First-principles data

PBE0-D3(BJ)//ωB97X-D3(BJ) predicts that the gas-phase dissociation CuCl(C2Me2) → Cu(C2Me2) + Cl (C2Me2: 2-butyne) (remark: not checked against measurements) has an energy required to break the bond at T = 0 K of 5.00 eV.
B2GP-PLYP-D3(BJ)//ωB97X-D3(BJ) predicts that the gas-phase dissociation Ti(C5Me5)(OMe)3 → Ti(C5Me5)(OMe)2 + OCH3 (remark: not checked against measurements) has an energy required to break the bond at T = 0 K of 3.90 eV.
r2SCAN-D4//ωB97X-D3(BJ) predicts that the gas-phase dissociation IrCp(CO)(PF3) → IrCp(CO) + PF3 (remark: not checked against measurements; a ground state's spin is unsure) has an energy required to break the bond at T = 0 K of 3.00 eV.
ωB97M-V//ωB97X-D3(BJ) gives the gas-phase dissociation Rh(MeCp) → Rh + MeCp (remark: not checked against measurements; a ground state's spin is unsure; an atom's spin-orbit lowering may be too small) an energy required to break the bond at T = 0 K of 3.19 eV.
ωB97M-V//ωB97X-D3(BJ) gives the gas-phase dissociation PCl2(OEt) → PCl(OEt) + Cl (remark: not checked against measurements) an energy required to break the bond at T = 0 K of 3.64 eV.
PBE0-D3(BJ)//ωB97X-D3(BJ) gives the reaction P2H4(g) → 2 PH2(g) (parent molecule: diphosphane) (remark: not checked against measurements) an energy required to break the bond at T = 0 K of 2.41 eV.
CCSD(T)//ωB97X-D3(BJ) predicts that the reaction IrCl2(NH2)(g) → IrCl2(g) + NH2(g) (remark: not checked against measurements) has an energy required to break the bond at T = 0 K of 2.72 eV.
r2SCAN-D4//ωB97X-D3(BJ) predicts that the gas-phase dissociation GaH3(SMe2) → GaH3 + Me2S (remark: not checked against measurements) has an energy required to break the bond at T = 0 K of 0.84 eV.
B2GP-PLYP-D3(BJ)//ωB97X-D3(BJ) predicts that the gas-phase dissociation Nb(NH2)4 → Nb(NH2)3 + NH2 (remark: not checked against measurements) has an energy required to break the bond at T = 0 K of 4.00 eV.
ωB97M-V//ωB97X-D3(BJ) gives the reaction SiCl3(OH)(g) → SiCl3(g) + OH(g) (remark: not checked against measurements) an energy required to break the bond at T = 0 K of 5.56 eV.
r2SCAN-D4//ωB97X-D3(BJ) predicts that the reaction AlCl(NCO)(g) → AlCl(g) + NCO(g) (remark: not checked against measurements) has an energy required to break the bond at T = 0 K of 3.39 eV.
B2GP-PLYP-D3(BJ)//ωB97X-D3(BJ) predicts that the reaction PtBr2(CO)(g) → PtBr2(g) + CO(g) (remark: not checked against measurements) has an energy required to break the bond at T = 0 K of 1.87 eV.
B2GP-PLYP-D3(BJ)//ωB97X-D3(BJ) predicts that Cl atom loss from gaseous NiFCl to form NiF (remark: not checked against measurements) has an energy required to break the bond at T = 0 K of 3.72 eV.
r2SCAN-D4//ωB97X-D3(BJ) gives O atom loss from gaseous VOBr to form VBr (remark: not checked against measurements) an energy required to break the bond at T = 0 K of 6.46 eV.
PBE0-D3(BJ)//ωB97X-D3(BJ) predicts that the gas-phase dissociation ZnEt(NHMe) → ZnEt + NHMe (remark: not checked against measurements) has an energy required to break the bond at T = 0 K of 3.02 eV.
B2GP-PLYP-D3(BJ)//ωB97X-D3(BJ) gives F atom loss from gaseous WHF3 to form WHF2 (remark: not checked against measurements; a ground state's spin is unsure) an energy required to break the bond at T = 0 K of 5.59 eV.
r2SCAN-D4//ωB97X-D3(BJ) predicts that F atom loss from gaseous ReO3F to form ReO3 (remark: not checked against measurements) has an energy required to break the bond at T = 0 K of 5.65 eV.
PBE0-D3(BJ)//ωB97X-D3(BJ) gives the gas-phase dissociation Si(SiMe3)Cl3 → SiCl3 + SiMe3 (remark: not checked against measurements) an energy required to break the bond at T = 0 K of 3.47 eV.
r2SCAN-D4//ωB97X-D3(BJ) gives the gas-phase dissociation ZnEt(OH) → Zn(OH) + C2H5 (remark: not checked against measurements) an energy required to break the bond at T = 0 K of 2.75 eV.
CCSD(T)//ωB97X-D3(BJ) gives the gas-phase dissociation MgBr → Mg + Br (remark: not checked against measurements) an energy required to break the bond at T = 0 K of 2.59 eV.
B2GP-PLYP-D3(BJ)//ωB97X-D3(BJ) predicts that the gas-phase dissociation SnH(NH2)2 → Sn(NH2)2 + H (remark: not checked against measurements) has an energy required to break the bond at T = 0 K of 0.91 eV.
ωB97M-V//ωB97X-D3(BJ) gives the gas-phase dissociation RhH → Rh + H (remark: not checked against measurements; a ground state's spin is unsure; an atom's spin-orbit lowering may be too small) an energy required to break the bond at T = 0 K of 2.99 eV.
ωB97M-V//ωB97X-D3(BJ) gives the reaction Ti(CF3)Cl3(g) → TiCl3(g) + CF3(g) (remark: not checked against measurements) an energy required to break the bond at T = 0 K of 1.89 eV.
B2GP-PLYP-D3(BJ)//ωB97X-D3(BJ) predicts that H atom loss from gaseous PH2I to form PHI (remark: not checked against measurements) has an energy required to break the bond at T = 0 K of 3.16 eV.
CCSD(T)//ωB97X-D3(BJ) predicts that the gas-phase dissociation In(OAc) → In + OAc (remark: not checked against measurements) has an energy required to break the bond at T = 0 K of 4.44 eV.
CCSD(T)//ωB97X-D3(BJ) gives Br atom loss from gaseous CFBrI2 to form CFI2 (remark: not checked against measurements) an energy required to break the bond at T = 0 K of 2.43 eV.
r2SCAN-D4//ωB97X-D3(BJ) predicts that Cl atom loss from gaseous MoClBr4 to form MoBr4 (remark: not checked against measurements) has an energy required to break the bond at T = 0 K of 2.00 eV.
CCSD(T)//ωB97X-D3(BJ) predicts that the reaction PH2(NCO)(g) → PH2(g) + NCO(g) (remark: not checked against measurements) has an energy required to break the bond at T = 0 K of 3.54 eV.
PBE0-D3(BJ)//ωB97X-D3(BJ) predicts that Cl atom loss from gaseous CHF2Cl to form CHF2 (remark: not checked against measurements) has an energy required to break the bond at T = 0 K of 3.60 eV.
ωB97M-V//ωB97X-D3(BJ) predicts that the reaction InH(OH2)(g) → InH(g) + H2O(g) (remark: not checked against measurements) has an energy required to break the bond at T = 0 K of 0.27 eV.
r2SCAN-D4//ωB97X-D3(BJ) gives the gas-phase dissociation GeMeI → GeI + CH3 (remark: not checked against measurements) an energy required to break the bond at T = 0 K of 2.42 eV.
B2GP-PLYP-D3(BJ)//ωB97X-D3(BJ) gives Cl atom loss from gaseous SnClBr3 to form SnBr3 (remark: not checked against measurements) an energy required to break the bond at T = 0 K of 3.41 eV.